HSE06 predicts that Ni on Zr's site in ZrO2 (Pca21) (remark: less sure for a partly filled d or f shell; a charge may not be stable; the host's gap may be too narrow; this method missed its lab check) has a transition level ε(-4/-3) measured from the VBM of 5.42 eV and a transition level ε(-4/-3) measured down from the CBM of 0.11 eV.
DD-PBE0 on HSE06 geometries gives a V_Sn center in rutile SnO2 (P42/mnm, #136) (charge -2, spin 1, about Ci symmetry, nucleus: Sn with 6 O at 1.93 to 2.12 Å, 2.1 Å from the atom with the most spin, mean of 2 alike) (remark: this charge is never the stable one; the isotropic part lacks core polarization) a Fermi contact term of the ¹¹⁹Sn hyperfine interaction of 79.7 MHz and an A_dip(¹¹⁹Sn) (A∥ = A_iso + 2A_dip) of 3.10 MHz.
DD-RSH-CAM predicts that N on O's site in MgAl2O4 spinel (Fd-3m) has a nearest-neighbour N–O distance, charge state +5 of 1.36 angstrom, a nitrogen displacement from the lattice site in the +5 charge state of 1.73 angstrom, a nearest-neighbour N–O distance, charge state +4 of 1.33 angstrom, a nitrogen displacement from the lattice site in the +4 charge state of 1.42 angstrom, a nearest-neighbour N–O distance, charge state +3 of 1.45 angstrom and a nitrogen displacement from the lattice site in the +3 charge state of 1.25 angstrom.
BEEF-vdW on rescaled rev-vdW-DF2 geometries predicts that ruthenium incorporated at one Si lattice site 3.0 Å beneath the NiSi2(111) surface (Si-terminated) (Ru does not stay on-site when relaxed) (remark: the same calculation in rev-vdW-DF2 missed its lab check on pure metals) has a substitution energy E_sub (Ru on the Si site, elemental solid reference states) of 0.13 eV and an energy of segregation from the corresponding site 4.6 Å deep to this site (negative if favorable) of 0.17 eV.
CCSD(T)//ωB97X-D3(BJ) predicts that the gas-phase dissociation SiH2(iBu) → SiH2 + iBu (remark: not checked against measurements) has a bond strength (BDE, 0 K) of 2.62 eV.
HSE06 gives a Si_i center in zinc-blende InP (F-43m, #216) (lowest-energy state along the hop path) (remark: a rival form or path lies close; the same calculation in r2SCAN missed its lab check) a relaxation volume (charge state +2, electron reservoir at the VBM) of 21.3 Å^3 and a trace of the relaxation volume tensor for q = +2, E_F at the CBM of 49.6 Å^3.
HSE06 gives an As_i center in 3C-SiC (F-43m, #216) (+1 charge state with 2 unpaired e⁻) a shortest As–Si distance around As (×3) of 2.20 angstrom and an As–Si distance (4th nearest Si atom) of 2.22 angstrom.
r²SCAN-D4//ωB97X-D3(BJ) predicts that the gas-phase dissociative ionization e⁻ + Rh(C4H6) → Rh + 1,3-C4H6⁺ + 2 e⁻ (ligand: butadiene) (remark: not checked against measurements; a ground state's spin is unsure; an atom's spin-orbit lowering may be too small) has a thermochemical onset at 0 K of 10.86 eV.
ωB97M-V//r²SCAN+rVV10 with a CCSD(T) cluster correction predicts that the etch step (*Ge)(*GeH)(*Si)SiH + H2O(g) → (*Ge)(*GeH)(*Si)Si(OH) + H2(g) (H2O replacing H) on Si0.5Ge0.5(100)-2×1 capped with one H per dimer atom (initial Si site coordination: 1 H at 1.49 Å + 1 Si at 2.36 Å + 2 Ge at 2.40/2.45 Å, A_cell = 1.22 nm²) (remark: not checked against measurements; one random arrangement of the alloy) has an adsorption energy E_ads prior to reaction, with negative values for exothermic adsorption of -0.25 eV, an E_rxn, isolated reactants to isolated products of -0.54 eV, an energy of the adsorbed products relative to the separated reactants, before desorption of -0.64 eV and a desorption energy of the product molecule of 0.10 eV.
r²SCAN+rVV10 predicts that an isolated Mo atom adsorbed on Ir(111) covered by two pseudomorphic Cu overlayers (remark: this method missed its lab check on metal adatoms; functionals disagree on its spin; the added element's arrangement is assumed; one such structure, met by chance) has a free-atom-referenced adsorption energy once the atom has entered or restructured the surface of -3.463 eV.
r²SCAN-D4/SMD//B3LYP-D4 predicts that the reaction in water in which H2SO5 oxidizes the Si–C bond of SiF3-CH3 (a molecular model of an organosilicate low-k material) (3 further explicit waters, etchant at 1 mol/L, its parts already together, an alternative to the lowest path found, one-step oxidation) (remark: this method missed its lab check) has a Gibbs free energy of activation ΔG‡ at 25 °C for the greatest climb from the reactants or any previously reached minimum of 105.8 kJ mol⁻¹.
PBE0-D3(BJ)//ωB97X-D3(BJ) predicts that the gas-phase dissociative ionization e⁻ + RhCp(chd) → Rh(chd) + Cp⁺ + 2 e⁻ (chd: 1,3-cyclohexadiene) (remark: not checked against measurements) has a thermochemical onset at 0 K of 12.71 eV.
r²SCAN gives O at the Σ5 (310)[001] symmetric tilt grain boundary in fcc Cu (one solute atom per 0.81 nm²) (remark: not checked against measurements) an E(solute at its most stable site on either fracture surface) − E(solute on an interstitial site in bulk Cu) of -2.18 eV.
ωB97M-V//ωB97X-D3(BJ) predicts that the vapor-phase elimination of atomic H from C2HF5 to give C2F5 (parent molecule: pentafluoroethane) (remark: not checked against measurements) has a bond strength (BDE, 0 K) of 4.37 eV.
PBEsol on r²SCAN geometries gives Rh at an Zr site in a-Zr41Si11N48 (avg. over sites) (remark: not checked against measurements; a learned potential made the glass; some hops don't start from their lowest state; some hops differ from the host atom's; sites were chosen for an easy hop of the host's atom) a solute–vacancy binding energy for an adjacent Zr vacancy (positive = attraction) of -0.30 eV and a Q − Q_self for the vacancy hop, with Zr as the self-diffusing atom (barrier difference less binding) of -0.67 eV.
a mean-field microkinetic model on r²SCAN+rVV10//rev-vdW-DF2 (worse than guessing on published processes) predicts that thermal ALD of RhSi on Si-terminated MnP-type RhSi(011) (b < a < c) using [RhCl(CO)2]2 followed by SiH3N(CH3)2 (doses: 10 Pa for 2 s then 100 Pa for 10 s, with 5 s purges) (remark: this model missed its lab check; growth from the precursor alone may be false; the model has no sink for the precursor's carbon, so any that stays limits growth; some by-products' volatility is assumed; saturation is unsure, as dense layers rebuild the surface; self-limited growth, with solid C favoured) has a net Rh GPC at 200 °C of 1.5 atoms/nm² and a net Si GPC at 200 °C of 2.0 atoms/nm².
PBEsol + Boltzmann transport predicts that Ni2Si (Pnma, #62) (remark: the same calculation in r2SCAN missed its lab check) has a λ_a at 295 K, electron mean free path from (ρλ)_a/ρ_ph,a of 6.10 nm, an electron mean free path λ along b at 295 K, from the ρλ product and the phonon-limited resistivity of 7.00 nm, an electron mean free path in the c direction at 295 K, as the ρλ product over the electron-phonon resistivity of 6.46 nm, a current-weighted average electronic mean free path in the a direction at 295 K of 7.23 nm, a current-weighted average electronic mean free path in the b direction at 295 K of 8.25 nm and a λ_e along c (current-weighted, T = 295 K) of 7.07 nm.
r²SCAN-D4//ωB97X-D3(BJ) gives gaseous MgCl(NHMe) (name: chloro(methylamido)magnesium) (remark: not checked against measurements) an ionization energy without geometry relaxation of 8.17 eV, an IE_ad of 7.88 eV, an EA (vertical) of 0.23 eV, an adiabatic electron affinity EA_ad of 0.82 eV and an E(neutral) − E(anion) at the anion's equilibrium geometry of 1.46 eV.
RPBE + defect scattering theory predicts that a F_Si center in RuSi (Pm-3m, #221) (remark: not checked against measurements; may not be converged with the cell's size) has a residual resistivity per atomic percent in the dilute limit of 13.6 μΩ cm per at.%.
r²SCAN-D4//ωB97X-D3(BJ) gives O-atom loss on electron ionization of gaseous CrOBr3 (products: CrBr3⁺ + O + 2 e⁻) (remark: not checked against measurements; a ground state's spin is unsure) a thermochemical onset at 0 K of 14.02 eV.
RPBE//r²SCAN+rVV10 predicts that the etch reaction 1/2 In2O3(s) + 3 Hacac(g) → In(acac)3(g) + 1.5 H2O(g) of periodic bulk crystal of In2O3 (Ia-3) (remark: only r2SCAN+rVV10 has a lab check's verdict) has an overall reaction energy per removed atom of -0.19 eV.
harmonic transition-state theory on optB88-vdW//rev-vdW-DF2 gives the H2O + Cl → HCl + OH reaction with all species adsorbed on Mo(110) (remark: the same calculation in rev-vdW-DF2 missed its lab check on barriers; the saddle is mainly another motion than the bond's breaking) a log10 of the forward rate constant in s⁻¹ at 200 °C, per site at unit coverages of -0.3, a log10 of the forward rate constant in s⁻¹ at 300 °C, per site at unit coverages of 2.0, a log10 of the forward rate constant in s⁻¹ at 400 °C, per site at unit coverages of 3.5 and a log10 k_b (s⁻¹ per site, unit coverages) at 300 °C of 9.6.
BEEF-vdW on rescaled rev-vdW-DF2 geometries gives Cu in place of one Si atom 0.6 Å below the Co/Si-terminated CoSi(100) surface (remark: the same calculation in rev-vdW-DF2 missed its lab check on pure metals; the clean slab may be magnetic) a substitution energy E_sub (Cu on the Si site, elemental solid reference states) of 1.51 eV.
r²SCAN-D4//ωB97X-D3(BJ) predicts that the gas-phase dissociative ionization e⁻ + BMe2(OAc) → BMe2 + OAc⁺ (rearranged) + 2 e⁻ (remark: not checked against measurements) has a thermochemical onset at 0 K of 13.24 eV.